Simulation summary

When Pt3Ta (Pmmn, No. 59) is calculated with r2SCAN, the R(450 nm) is 54 %, the R(550 nm) is 52 %, the R(633 nm) is 51 % and the R(650 nm) is 51 %.
When RuScTa (Cmcm, No. 63) is calculated with r2SCAN, the R(450 nm) is 53 %, the R(550 nm) is 58 %, the R(633 nm) is 58 % and the R(650 nm) is 56 %.
When Al3Ge3Sc (R-3, No. 148) is calculated with r2SCAN, the R(450 nm) is 51 %, the R(550 nm) is 49 %, the R(633 nm) is 48 % and the R(650 nm) is 48 %.
We ran r2SCAN+rVV10 on BaSb2Sn2 (I4/mmm, No. 139) and found that its R(450 nm) is 55 %, its R(550 nm) is 53 %, its R(633 nm) is 55 % and its R(650 nm) is 54 %.
We ran r2SCAN on Al5GaTi4 (P4/m, No. 83) and found that its R(450 nm) is 49 %, its R(550 nm) is 51 %, its R(633 nm) is 52 % and its R(650 nm) is 53 %.
When Zr6MnSi2 (P-62m) is calculated with r2SCAN, the R(450 nm) is 49 %, the R(550 nm) is 52 %, the R(633 nm) is 55 % and the R(650 nm) is 56 %.
When AlBaPd2 (P6_3/mmc, No. 194) is calculated with r2SCAN, the R(450 nm) is 44 %, the R(550 nm) is 45 %, the R(633 nm) is 54 % and the R(650 nm) is 58 %.
We ran r2SCAN on In4MgPd (I4/mcm, No. 140) and found that its R(450 nm) is 73 %, its R(550 nm) is 73 %, its R(633 nm) is 71 % and its R(650 nm) is 70 %.
When PdPt6Rh (P4/mmm, No. 123) is calculated with r2SCAN, the R(450 nm) is 71 %, the R(550 nm) is 76 %, the R(633 nm) is 76 % and the R(650 nm) is 76 %.
When Ir6VW5 (Immm, No. 71) is calculated with r2SCAN, the R(450 nm) is 60 %, the R(550 nm) is 56 %, the R(633 nm) is 56 % and the R(650 nm) is 57 %.
We ran r2SCAN on KRuRhAs2 (I-4m2) and found that its R(450 nm) is 42 %, its R(550 nm) is 44 %, its R(633 nm) is 41 % and its R(650 nm) is 41 %.
When InNi2Y2 (P4/mbm, No. 127) is calculated with r2SCAN, the R(450 nm) is 54 %, the R(550 nm) is 55 %, the R(633 nm) is 58 % and the R(650 nm) is 58 %.
We ran r2SCAN on LuNiSi2 (Cmcm, No. 63) and found that its R(450 nm) is 46 %, its R(550 nm) is 50 %, its R(633 nm) is 45 % and its R(650 nm) is 45 %.
We ran r2SCAN on MoSiZr (Pnma, No. 62) and found that its R(450 nm) is 50 %, its R(550 nm) is 54 %, its R(633 nm) is 53 % and its R(650 nm) is 53 %.
We ran r2SCAN on NbRh4Zn3 (P4/mmm) and found that its R(450 nm) is 56 %, its R(550 nm) is 56 %, its R(633 nm) is 52 % and its R(650 nm) is 52 %.
We ran r2SCAN on HfMn5Ti4 (P4/mmm, No. 123) and found that its R(450 nm) is 44 %, its R(550 nm) is 41 %, its R(633 nm) is 44 % and its R(650 nm) is 45 %.
We ran r2SCAN on LiEu2 (I4/mmm) and found that its R(450 nm) is 56 %, its R(550 nm) is 57 %, its R(633 nm) is 56 % and its R(650 nm) is 55 %.
When CdLiSr3 (Cmcm, No. 63) is calculated with r2SCAN, the R(450 nm) is 45 %, the R(550 nm) is 52 %, the R(633 nm) is 67 % and the R(650 nm) is 69 %.
We ran r2SCAN on GaPdSc2 (Pmma, No. 51) and found that its R(450 nm) is 43 %, its R(550 nm) is 51 %, its R(633 nm) is 51 % and its R(650 nm) is 51 %.
We ran r2SCAN on N6Y5Zr (C2/m, No. 12) and found that its R(450 nm) is 26 %, its R(550 nm) is 19 %, its R(633 nm) is 11 % and its R(650 nm) is 10 %.
We ran r2SCAN on AgBiMg3 (P2_1/m, No. 11) and found that its R(450 nm) is 64 %, its R(550 nm) is 60 %, its R(633 nm) is 61 % and its R(650 nm) is 61 %.
We ran r2SCAN on CuGaRhTi (F-43m, No. 216) and found that its R(450 nm) is 46 %, its R(550 nm) is 50 %, its R(633 nm) is 56 % and its R(650 nm) is 57 %.
We ran r2SCAN on Au8CaSn2 (Immm, No. 71) and found that its R(450 nm) is 65 %, its R(550 nm) is 71 %, its R(633 nm) is 72 % and its R(650 nm) is 72 %.
When As2CuMg (Fmmm, No. 69) is calculated with r2SCAN, the R(450 nm) is 35 %, the R(550 nm) is 37 %, the R(633 nm) is 43 % and the R(650 nm) is 47 %.